DFT results

crystal & space group & system & method & formation enthalpy [eV atom⁻¹] & experiment \\
\hline
Ho2RuGa & P4/mmm & - & r2SCAN & -0.59 & - \\
Yb2PbH2 & I4/mmm & - & r2SCAN & -0.77 & - \\
SmCo2N2 & I4/mmm & spin polarization neglected & r2SCAN & -0.22 & - \\
WOsPt & Ama2 & - & r2SCAN & -0.14 & - \\
Cs2TeO4 & C2/m & - & r2SCAN & -1.52 & - \\
germanium(II) telluride (GeTe) & P6_3mc & - & HSE06+D3 & 0.10 & GeTe (R3m): formation enthalpy -33.4 kJ/mol (298 K) \\
ordered K2.5Na2.5GaO4 & P2_1 & - & r2SCAN & -1.66 & - \\
CuZn & P213 & - & PBEsol & -0.05 & CuZn (Pm-3m): formation enthalpy -23 kJ/mol \\
BaCaSi & P4/nmm & - & r2SCAN & -0.54 & - \\
Cs9Mo6Re5O40 & P1 & spin polarization neglected & r2SCAN & -2.12 & - \\
Cs2Au & Cmcm & - & r2SCAN & -0.22 & - \\
ZrNbB2 & Amm2 & - & r2SCAN & -0.78 & - \\
Li2CoP2 & P-4m2 & - & r2SCAN & -0.29 & - \\
nitrogen(IV) oxide (NO2) & P6_3mc & - & r²SCAN+D4 & -0.10 & - \\
LuBeF5 & P4/n & - & r2SCAN & -3.97 & - \\
KGeBrF2 & P2_1/m & - & r2SCAN & -2.14 & - \\
ScNiSn & Pnma & - & r2SCAN & -0.65 & - \\
La3Yb & Pm-3m & - & r2SCAN & 0.01 & - \\
PbMgTeO6 & P312 & - & r2SCAN & -1.49 & - \\
InC2N3 & Ama2 & - & optB86b-vdW & 0.29 & - \\
La3PH4S & I4mm & - & r2SCAN & -1.24 & - \\
Cd2O(OH)2 & P-3m1 & - & r2SCAN & -1.16 & - \\
Ti2H & Pmmm & - & r2SCAN & -0.21 & - \\
Sr4N2Te & P2/m & - & r²SCAN+rVV10 & -1.05 & - \\
ordered Sr0.5Ca0.5PdH2 & P4mm & - & r2SCAN & -0.60 & - \\
ordered In0.5Ga0.5S & P-1 & - & r2SCAN & -0.69 & - \\
Pb3As2 & R-3m & - & r²SCAN+rVV10 & -0.10 & - \\
LaBr3(ClO2)2 & P-1 & - & r²SCAN+rVV10 & -0.87 & - \\
V2CN & P63/mmc & - & r2SCAN & -0.91 & - \\
NaTlF4 & I4_1/amd & - & r2SCAN & -2.38 & - \\
Bi3CdO5I & P-1 & - & r²SCAN+D4 & -1.22 & - \\
KNa5H4F2 & P-3m1 & - & r²SCAN+rVV10 & -1.18 & - \\